formula	system	method	remark	C_Q (e²qQ/h) of ¹⁷O [MHz]
low-density amorphous structure of InGaZnO4 at 5.53 grams per cubic centimetre	O atom (bonded to 3 In and 1 Ga; 3.15 Å from the defect) at an O vacancy holding two H (charge +2; as one H on metal and a hydroxyl; the missing O was bonded to 2 In and 1 Zn; nearest metals In at 2.1 Å, In at 2.1 Å, Zn at 2.6 Å, Zn at 3.6 Å and Zn at 3.6 Å)	HSE06 on r2SCAN geometries	such values missed their lab check; a learned potential made the glass	-2.49